| compound | space group | measured | method | formation energy [eV per atom] |
|---|---|---|---|---|
| orthorhombic Ti3Cu2Si3 | Cmcm | - | DFT-PBE | -0.57 |
| tetragonal Sc2HfCo2 | I4/mmm | - | DFT-PBE | -0.30 |
| tetragonal NaBeAsO4 | I-4 | - | DFT-r2SCAN | -2.08 |
| orthorhombic RbCuBr3 | Pbcn | - | r²SCAN+rVV10 | -1.06 |
| orthorhombic Sc2In3Pb3 | Pmmm | - | DFT-r2SCAN | -0.26 |
| tetragonal TaMn | P4/nmm | - | DFT-r2SCAN | 0.03 |
| perovskite KCuF3 | I4/mcm | - | DFT-r2SCAN | -2.39 |
| trigonal K2CeF6 | P-3m1 | - | DFT-r2SCAN | -3.57 |
| cubic BaO | F-43m | BaO (cubic, Fm-3m): formation enthalpy -548.1 kJ/mol (298 K) | DFT-r2SCAN | -2.66 |
| cubic NiBi2 | Fm-3m | - | r²SCAN+rVV10 | 0.09 |
| KB2AsO6 | Cc | - | DFT-r2SCAN | -2.07 |
| trigonal Mg2VO3 | P-3m1 | - | DFT-r2SCAN | -2.71 |
| hexagonal Ag2TeSe3 | P63cm | - | r²SCAN+rVV10 | -0.03 |
| CaBrCl | Pmn21 | - | DFT-PBE | -2.25 |
| hexagonal Sr2MnSF4 | P63/mmc | - | r²SCAN+U | -3.43 |
| hexagonal ThAu2 | P6/mmm | - | DFT-PBE | -0.74 |